## bismuth pyrotitanate [C2/m], free carriers (electrons)
HSE06 + spin-orbit coupling results
Seebeck coefficient S at T = 900 K and doping concentration 1e+18 cm⁻³: -658 μV/K
Seebeck coefficient S at T = 900 K and doping concentration 1e+19 cm⁻³: -461 μV/K
Seebeck coefficient S at T = 900 K and doping concentration 1e+20 cm⁻³: -271 μV/K
Seebeck coefficient S at T = 900 K and doping concentration 1e+21 cm⁻³: -120 μV/K